DFT results

## BaAg2SiO4 (I222, orthorhombic)
r²SCAN results
electron effective mass m_e* along the a direction: 0.32 m₀
electron effective mass along b: 0.38 m₀
electron effective mass along the c axis: 0.46 m₀

## BaMgPd2Ga2 (P-3m1, trigonal)
r²SCAN results
remark: metallic, and in good metals electrons carry most of the heat
bulk modulus divided by modulus of rigidity: 2.24
longitudinal sound velocity: 3.93 km s⁻¹
shear-wave speed c_s: 2.08 km s⁻¹
Debye velocity: 2.32 km s⁻¹
Debye characteristic temperature: 247 K
κ_min: 0.58 W m⁻¹ K⁻¹

## YNiRh2Si2 (Imma, orthorhombic)
r²SCAN results
NN Ni–Si separation: 2.33 angstrom
NN Rh–Si separation: 2.42 angstrom
NN Y–Rh separation: 2.99 angstrom

## La12Ni6Au (Im-3, cubic)
r²SCAN results
Im ε_inter at ħω = 0.5 eV: 103
Im ε_inter at ħω = 0.75 eV: 67
Im ε_inter at ħω = 1 eV: 55
Im ε_inter at ħω = 1.25 eV: 35
Im ε_inter at ħω = 1.5 eV: 29
Im ε_inter at ħω = 2 eV: 17